Formula, Space group, Case, Method, Remark, Result
ZrNiP₂, "P4/nmm, no. 129", r2SCAN structure, r2SCAN with spin–orbit coupling, -, Sharvin conductance per unit area through the (001) plane 0.201 ×10¹⁵ S/m²; Sharvin conductance per unit area through the (100) plane 0.451 ×10¹⁵ S/m²; Sharvin conductance per unit area through the (110) plane 0.421 ×10¹⁵ S/m²; Sharvin conductance per unit area through the (101) plane 0.425 ×10¹⁵ S/m²; Sharvin conductance per unit area through the (111) plane 0.410 ×10¹⁵ S/m²
Hf₅GaSn₃, "P6₃/mcm, no. 193", r2SCAN structure, LAK, -, Sharvin conductance per unit area through the (0001) plane 0.484 ×10¹⁵ S/m²; Sharvin conductance per unit area through the (101̄0) plane 0.282 ×10¹⁵ S/m²; Sharvin conductance per unit area through the (112̄0) plane 0.286 ×10¹⁵ S/m²; Sharvin conductance per unit area through the (101̄1) plane 0.437 ×10¹⁵ S/m²
La₅Ni₆In₁₁, "Cmmm, no. 65", "r2SCAN structure, axes c < a < b", r2SCAN with spin–orbit coupling, -, Sharvin conductance per unit area through the (111) plane 0.242 ×10¹⁵ S/m²
MoPt2, Immm, -, DFT-PBEsol, not checked against measurements; the lattice has imaginary phonons at 295 K in one or more functionals, Sharvin conductance per unit area through the (001) plane 0.628 ×10¹⁵ S/m²; Sharvin conductance per unit area through the (100) plane 1.25 ×10¹⁵ S/m²; Sharvin conductance per unit area through the (010) plane 0.772 ×10¹⁵ S/m²; Sharvin conductance per unit area through the (110) plane 1.11 ×10¹⁵ S/m²; Sharvin conductance per unit area through the (101) plane 1.21 ×10¹⁵ S/m²; Sharvin conductance per unit area through the (011) plane 0.744 ×10¹⁵ S/m²